DFT results

BaCr2PaO8 (space group P-1) was studied in HSE, where its theoretical bandgap energy equals 2.13 eV.